DFT results

| Crystal | Symmetry | Case | Method | Remark | Result |
|---|---|---|---|---|---|
| Ag3As2FrRb2 | R-3m, No. 166 | - | MS0 | - | electron effective mass 0.32 m0 |
| CrLu2O6 | I-42m, No. 121 | shear strain of +4.5% between the [110] and [001] directions | r²SCAN | without LO-TO splitting | highest Γ-point phonon frequency 981 cm-1 |
| MgCd4S2Se3 | R3m | -3% uniaxial strain along [0001] | LDA | - | calculated energy gap 0.72 eV |
| ordered Mg0.5Cd1.5GeO4 | R-3m, No. 166 | - | GGA-PBEsol | without LO-TO splitting | highest Γ-point phonon frequency 718 cm-1 |